First-principles data

## monoclinic InAlS$_2$ [C2]
DFT (PBEsol) results
θ$_D$ from the mean sound velocity: 171.8 K

## A15 Cr3Pt [Pm-3n], at 6 GPa
HSE06 hybrid DFT results
computed VBM–CBM gap: 0.00 eV

## trigonal InGaAlN$_3$ [P3m1], [0001] axis strained uniaxially by -1%
PET-OMAD-S (machine-learned potential) results
energy difference ΔE with respect to the unstrained lattice: 1.181 meV per atom
uniaxial normal stress (compression negative): -3.042 GPa

## tetragonal SrCu$_2$O$_2$ [I4$_1$/amd], [001] axis strained uniaxially by +1%
TM results
computed smallest direct gap: 1.645 eV
measured: SrCu2O2 (I41/amd): band gap 3.2 eV (p-type)